Calculated properties

When tetragonal PtZrCa [P4/nmm, no. 129] is calculated with DFT (r2SCAN) (remark: metallic, and in good metals electrons carry most of the heat), the bulk/shear modulus ratio is 2.75, the speed of longitudinal sound waves is 3.88 km/s, the vt is 1.92 km/s, the Debye sound velocity vD is 2.16 km/s, the characteristic Debye temperature Θ is 218 K and the lower limit of lattice thermal conductivity is 0.49 W m⁻¹ K⁻¹.
When cubic Cr4MnCoS8 [F-43m, no. 216] is calculated with DFT (r2SCAN), the electron DOS mass mde is 1.9 m₀, the NC (300 K) is 6.7e+19 cm^-3, the energy difference from the first conduction band to the next with the same spin is 0.04 eV, the energy separation to the opposite-spin conduction band minimum is 0.44 eV, the mh is 1.9 m₀ and the mh* (DOS) is 8.0 m₀.